{"compound": "clean Mo(110)", "system": "Ru atom (bonded to 7 C, and to Mo of the surface) of intact adsorbed tricarbonyl(2,3-dimethylbutadiene)ruthenium, adsorption density 0.89 nm⁻²", "method": "r²SCAN+rVV10", "remark": "at best metastable, as a reacted form is lower", "shortest bond length Ru-C [Å]": 1.99, "longest bond length Ru-C [Å]": 2.23, "bond length Ru-Mo (to the surface) [Å]": 2.74, "height above the adsorbate-free surface's top heavy atom [Å]": 2.3}
{"compound": "clean (110)-oriented RuAl surface", "system": "Ru atom (bonded to 7 C, and to 2 Al of the surface) of intact adsorbed tricarbonyl(2,3-dimethylbutadiene)ruthenium, adsorption density 1.00 nm⁻²", "method": "r²SCAN+rVV10", "remark": "at best metastable, as a reacted form is lower", "shortest bond length Ru-C [Å]": 2.05, "longest bond length Ru-C [Å]": 2.28, "shortest bond length Ru-Al (to the surface) [Å]": 2.62, "longest bond length Ru-Al (to the surface) [Å]": 2.64, "height above the adsorbate-free surface's top heavy atom [Å]": 2.1}